Calculated properties

We ran GGA-PBEsol on Cl atom adsorption on the (111) surface of Co in Fm-3m (step-bound Cl* with 2 Co of the edge row in its first shell, 1 Cl* per 7.3 Å of close-packed B step (triangular microfacet), unreconstructed vicinal (332), 11.3 Å terraces) (remark: converged only to about 0.04 eV) and found that its WF shift vs. the pristine surface is 0.26 eV. When the magnesium impurity atom on the (111) facet of Cu in Fm-3m (Mg dopant occupying a surface Cu lattice site in the middle of the terrace, one dopant per 7.6 Å step length, non-reconstructed (332) vicinal slab, 11.7 Å terraces, close-packed B-step with a triangular microfacet) is calculated with GGA-PBEsol (remark: converged only to about 0.04 eV), the WF shift vs. the pristine surface is -0.14 eV.